DFT results

DFT (PBE) run on Hf5N6Ta [Amm2], (001) in-plane biaxial strain of -1.6% (remark: doubtful) finished: strain energy E_s = 11.70 meV/atom
PBE+U run on Sr5Mn2CrO10 [I4/mmm] finished: max. atomic spin moment m_s = 3.580 μB
PET-MAD-S 1.6 (machine-learned potential) run on NbO5Ta [P2/m] finished: cell volume per atom = 13.8 A^3/atom
hybrid DFT (HSE06) run on BiSb2ScTe6, 2D slab, biaxially strained in plane by +0.5% (remark: doubtful) finished: E_vac − E_VBM = 5.13 eV
RPBE run on AgOTeY [P3m1] finished: mean density of states in a window of roughly ±0.2 eV centred on E_F = 0.269 states/eV per atom, average band velocity magnitude at E_F = 2.879 10⁵ m/s
DFT (LDA) run on ordered Ba0.5Sr0.5HfO3 [Amm2], (001) in-plane biaxial strain of +2% finished: average in-plane stress (σ_xx + σ_yy)/2 (tensile > 0) = 6.697 GPa
PW91 run on LaAgO3 [Pm-3m] finished: mean density of states in a window of roughly ±0.2 eV centred on E_F = 0.173 states/eV per atom
DFT (PBEsol) run on Co2OS [P-6m2], under 2.5 GPa finished: unit cell dimension a = 3.021 Å, c-axis length = 5.005 Å, D_calc = 6.965 g cm⁻³, average nearest-neighbor distance = 2.144 Å, d_min(S–first shell) = 2.142 Å, maximum first-shell S–neighbour separation r_max = 2.142 Å